First-principles data

PBE+D3 predicts that Ga2BAs3 (P3m1) (+1.2% biaxial strain in the (10-10) plane) has an energy relative to the unstrained cell of 2.984 meV/atom and a mean in-plane stress, positive in tension of 1.982 GPa.